Computed values

crystal & space group & case & functional & remark & surface energy [J/m2] \\
\hline
Ba2CrO3F & P4/nmm, No. 129 & (100) slab, film 9.8 angstroms in thickness & r2SCAN+rVV10 & doubtful: it includes the strain energy of another functional's geometry & 1.09 \\
SrMgPd & Pnma, No. 62 & (100) slab, film 15.0 angstroms in thickness & optB88-vdW & doubtful: it includes the strain energy of another functional's geometry & 0.96 \\
Zr2Ti4MoN7 & C2/m, No. 12 & (100) slab, film 9.6 angstroms in thickness & PBEsol & - & 2.17 \\
lithium aluminum diselenide & I-42d, No. 122 & (110) slab, film 8.3 angstroms in thickness & PBEsol & - & 0.53 \\